DFT results

DFT-HSE06 gives Cd<sub>2</sub>ZnSe<sub>3</sub> (space group Cc) a total magnetic moment per atom of 0.00 μB per atom.

DFT-r2SCAN predicts that Nb<sub>2</sub>NiAs (space group P2<sub>1</sub>/m) has a ρ(300 K) for 8 nm × 8 nm wire (r2SCAN, SOC-corrected where applicable) of 54.2 μΩ-cm, a Drude momentum relaxation time of electrons at 300 K in r2SCAN, with any spin-orbit coupling correction included of 9.3 fs, a phonon-limited resistivity at 77 K from the Ziman formula (r2SCAN, including any spin-orbit correction) of 7.80 μΩ-cm, a plasma frequency (r2SCAN, with any SOC correction) of 3.19 eV, a temperature coefficient of the phonon-limited resistivity at 300 K (r2SCAN, with any spin-orbit correction) of 0.364 % per K and a ratio of the resistivity along the least conductive direction to that along the most conductive of 1.93.

DFT-HSE06 predicts that Ba<sub>2</sub>GeTe<sub>4</sub> (space group P2<sub>1</sub>/m) has a ΔH<sub>f</sub> of -1.21 eV/atom.

DFT-r2SCAN gives Ge<sub>3</sub>Te<sub>4</sub> (space group R-3m) a r2SCAN resistivity of a square wire of width 8 nm at 300 K of 70.6 μΩ-cm.